NiCoNa2O4 (No. 164), -1.6% biaxial strain in the (0001) plane | PBEsol | unit-cell edge length a 2.868 Å | lattice parameter c 10.50 Å | density 5.056 g/cm³ | average nearest-neighbor distance 2.029 Å | shortest bond length from O to its first coordination sphere 1.918 Å | largest O–ligand distance in the first coordination shell 1.944 Å
CoNbRu$_{5}$Ta (Immm) | PBE | unit-cell edge length a 5.461 Å | b 5.464 Å | lattice parameter c 7.712 Å | density 12.10 g/cm³ | average nearest-neighbor distance 2.729 Å | shortest bond length from Ta to its first coordination sphere 2.729 Å
BaO$_{3}$Re (Pm-3m), +0.5% biaxial strain in the (111) plane | PBE | unit-cell edge length a 4.055 Å | density 9.256 g/cm³ | average nearest-neighbor distance 2.193 Å | shortest bond length from Re to its first coordination sphere 2.027 Å | largest Re–ligand distance in the first coordination shell 2.027 Å | strain perpendicular to the (111) plane -0.452 %
ordered Hf$_{0.5}$Zr$_{0.5}$O$_{2}$ (P-4m2), -1.6% biaxial strain in the (110) plane | PBEsol | unit-cell edge length a 3.553 Å | lattice parameter c 5.072 Å | density 8.660 g/cm³ | average nearest-neighbor distance 2.068 Å | shortest bond length from Hf to its first coordination sphere 2.063 Å | largest Hf–ligand distance in the first coordination shell 2.063 Å
Al$_{2}$As$_{6}$Ga$_{5}$Sb (R3m), at 6 GPa | PBEsol | unit-cell edge length a 3.953 Å | lattice parameter c 67.94 Å | density 5.277 g/cm³ | average nearest-neighbor distance 2.406 Å | shortest bond length from As to its first coordination sphere 2.393 Å | largest As–ligand distance in the first coordination shell 2.411 Å
ordered Ge$_{1.5}$Si$_{1.5}$N$_{4}$ (C2), -1.2% uniaxial strain along [001] | LDA | unit-cell edge length a 9.281 Å | b 6.628 Å | lattice parameter c 6.465 Å | density 4.807 g/cm³ | average nearest-neighbor distance 1.752 Å | shortest bond length from Si to its first coordination sphere 1.722 Å
TaTe$_{8}$W (P422), -0.5% uniaxial strain along [001] | PBE | unit-cell edge length a 6.622 Å | lattice parameter c 6.836 Å | density 7.674 g/cm³ | average nearest-neighbor distance 2.846 Å | shortest bond length from Ta to its first coordination sphere 2.887 Å | largest Ta–ligand distance in the first coordination shell 2.887 Å
TaWCo6 (P4/mmm) | r2SCAN | unit-cell edge length a 3.581 Å | lattice parameter c 7.162 Å | density 12.99 g/cm³ | average nearest-neighbor distance 2.510 Å | shortest bond length from W to its first coordination sphere 2.502 Å | largest W–ligand distance in the first coordination shell 2.532 Å
CGe$_{3}$ (R3m) | PBE | unit-cell edge length a 3.667 Å | lattice parameter c 18.44 Å | density 5.332 g/cm³ | average nearest-neighbor distance 2.149 Å
ordered AlP$_{0.875}$As$_{0.125}$ (R3m), +1.5% biaxial strain in the (0001) plane | PBE | unit-cell edge length a 3.971 Å | lattice parameter c 76.11 Å | density 2.433 g/cm³ | average nearest-neighbor distance 2.392 Å | shortest bond length from As to its first coordination sphere 2.452 Å | largest As–ligand distance in the first coordination shell 2.476 Å
Al$_{3}$C$_{5}$Hf$_{3}$ (P6$_{3}$/mmc) | r2SCAN | unit-cell edge length a 3.319 Å | lattice parameter c 27.39 Å | density 8.600 g/cm³ | average nearest-neighbor distance 2.126 Å | shortest bond length from C to its first coordination sphere 1.916 Å | largest C–ligand distance in the first coordination shell 2.350 Å
ordered Ti$_{5}$Ge$_{2.5}$Si$_{0.5}$ (Amm2), +1% biaxial strain in the (100) plane | PBEsol | unit-cell edge length a 5.118 Å | b 13.07 Å | lattice parameter c 7.564 Å | density 5.708 g/cm³ | average nearest-neighbor distance 2.571 Å | shortest bond length from Ti to its first coordination sphere 2.547 Å
H$_{3}$NaNbO (P-1), at 3 GPa | PBE | unit-cell edge length a 4.857 Å | b 4.954 Å | lattice parameter c 5.508 Å | density 3.444 g/cm³ | average nearest-neighbor distance 1.934 Å | shortest bond length from Na to its first coordination sphere 2.085 Å
ordered Ga$_{0.5}$Al$_{0.5}$As$_{0.5}$Sb$_{0.5}$ (R3m), +1.5% uniaxial strain along [0001] | PBEsol | unit-cell edge length a 4.160 Å | lattice parameter c 20.81 Å | density 4.686 g/cm³ | average nearest-neighbor distance 2.525 Å | shortest bond length from As to its first coordination sphere 2.490 Å | largest As–ligand distance in the first coordination shell 2.522 Å
GeO$_{8}$Ti$_{3}$ (Cmmm), +1.2% biaxial strain in the (010) plane | PBE | unit-cell edge length a 6.586 Å | b 6.493 Å | lattice parameter c 5.987 Å | density 4.465 g/cm³ | average nearest-neighbor distance 1.952 Å | shortest bond length from Ge to its first coordination sphere 1.919 Å
O$_{5}$TaV (Pm) | LDA | unit-cell edge length a 3.740 Å | b 3.605 Å | lattice parameter c 6.292 Å | density 6.209 g/cm³ | average nearest-neighbor distance 1.814 Å | interaxial angle β in the conventional cell 100.5 deg
FeSb$_{2}$ (iron diantimonide) (I4/mcm), -0.5% uniaxial strain along [001] | PBEsol | unit-cell edge length a 6.291 Å | lattice parameter c 5.637 Å | density 8.914 g/cm³ | average nearest-neighbor distance 2.739 Å | shortest bond length from Sb to its first coordination sphere 2.739 Å | largest Sb–ligand distance in the first coordination shell 3.502 Å; vs experiment: unstrained FeSb2 (seinajokite, marcasite type, Pnnm): density = 8.27 g/cm³
Al$_{3}$AsP$_{2}$ (C222), +0.8% biaxial strain in the (001) plane | PBEsol | unit-cell edge length a 5.584 Å | b 16.75 Å | lattice parameter c 5.494 Å | density 2.816 g/cm³ | average nearest-neighbor distance 2.393 Å | shortest bond length from Al to its first coordination sphere 2.380 Å
C$_{3}$NbTa$_{2}$ (I4/mmm) | PBEsol | unit-cell edge length a 3.140 Å | lattice parameter c 13.36 Å | density 12.37 g/cm³ | average nearest-neighbor distance 2.207 Å
ordered In$_{0.75}$Ga$_{0.25}$Se$_{0.5}$S$_{0.5}$ (P3m1), +3% biaxial strain in the (0001) plane | PBE+D3(BJ) | unit-cell edge length a 3.994 Å | lattice parameter c 15.80 Å | density 4.839 g/cm³ | average nearest-neighbor distance 2.580 Å | shortest bond length from S to its first coordination sphere 2.475 Å | largest S–ligand distance in the first coordination shell 2.562 Å
Ba$_{3}$Cr$_{5}$O$_{14}$Sr$_{2}$ (P-3m1) | PBE+U | unit-cell edge length a 5.737 Å | lattice parameter c 12.13 Å
CdHg3S2Se2 (P3m1), at 8 GPa | PBE | unit-cell edge length a 4.140 Å | lattice parameter c 13.54 Å | density 7.735 g/cm³ | average nearest-neighbor distance 2.521 Å | average distance from the Hg site to its 4 nearest neighbors 2.539 Å
ordered Cu$_{3}$Sn$_{0.5}$Ge$_{0.5}$ (Pmm2), +2% uniaxial strain along [001] | PBE | unit-cell edge length a 4.263 Å | b 5.482 Å | lattice parameter c 4.763 Å | density 8.544 g/cm³ | average nearest-neighbor distance 2.626 Å | shortest bond length from Cu to its first coordination sphere 2.599 Å
AlEuGa$_{3}$ (I4mm) | PBE | unit-cell edge length a 4.432 Å | lattice parameter c 10.64 Å | density 6.163 g/cm³ | average nearest-neighbor distance 2.716 Å | shortest bond length from Al to its first coordination sphere 2.500 Å | largest Al–ligand distance in the first coordination shell 2.615 Å